DFT results

[SevenNet-0 (machine-learned potential)] B20 GaPd, Sn_Ga defect, 1 of 16 replaced: energy of substitution = 0.53 eV